At the HSE06 level, the F_{i}–Pt_{Si} center in Si-I (net spin 0 μB at charge +1 and 1 μB at charge 0, in a metastable form at charge 0) (remark: it has rearranged away from the named sites; such values missed their lab check) shows an E(q = +1, R_eq of q = 0) − E(q = +1, R_eq of q = +1) of 0.09 eV, a HR factor, q = +1, starting at the q = 0 geometry of 5.7, an effective vibrational energy ħΩ of the charge +1 state along the +1/0 configuration coordinate of 15 meV, an E(q = 0, R_eq of q = +1) − E(q = 0, R_eq of q = 0) of 0.08 eV, a HR factor, q = 0, starting at the q = +1 geometry of 5.4 and an effective vibrational energy ħΩ of the charge 0 state along the +1/0 configuration coordinate of 14 meV.
At the r²SCAN level, Cl on C's site next to interstitial H in 4H-SiC (P63mc) (on the quasi-cubic site of C, net spin 0 μB at charge +2 and 1 μB at charge +1) (remark: depends on the cell's size; such values missed their lab check) shows an E(q = +2, R_eq of q = +1) − E(q = +2, R_eq of q = +2) of 0.67 eV, a HR factor, q = +2, starting at the q = +1 geometry of 13, an effective vibrational energy ħΩ of the charge +2 state along the +2/+1 configuration coordinate of 48 meV, an E(q = +1, R_eq of q = +2) − E(q = +1, R_eq of q = +1) of 0.37 eV, a HR factor, q = +1, starting at the q = +2 geometry of 7.8 and an effective vibrational energy ħΩ of the charge +1 state along the +2/+1 configuration coordinate of 40 meV.
At the HISS level, Hf on Si's site next to interstitial F in alpha-quartz SiO2 (P3221) (net spin 1 μB at charge 0 and 0 μB at charge -1, in a metastable form at charge -1) (remark: such values missed their lab check) shows an E(q = 0, R_eq of q = -1) − E(q = 0, R_eq of q = 0) of 1.72 eV, a HR factor, q = 0, starting at the q = -1 geometry of 46, an effective vibrational energy ħΩ of the charge 0 state along the 0/-1 configuration coordinate of 32 meV, an E(q = -1, R_eq of q = 0) − E(q = -1, R_eq of q = -1) of 2.10 eV, a HR factor, q = -1, starting at the q = 0 geometry of 56 and an effective vibrational energy ħΩ of the charge -1 state along the 0/-1 configuration coordinate of 33 meV.